Computed values

Within r2SCAN+rVV10, CsRbTeSe [P3m1] is found to have a rms displacement along one axis at 298 K (Cs) of 0.174 Å, a rms displacement along one axis at 298 K (Rb) of 0.186 Å, a rms displacement along one axis at 298 K (Te) of 0.177 Å and a rms displacement along one axis at 298 K (Se) of 0.174 Å.
strontium dysprosium oxide (SrDy₂O₄) [Pnma] was studied in r2SCAN, where its rms displacement along one axis at 298 K (Sr) equals 0.080 Å, its rms displacement along one axis at 298 K (Dy) equals 0.064 Å and its rms displacement along one axis at 298 K (O) equals 0.081 Å.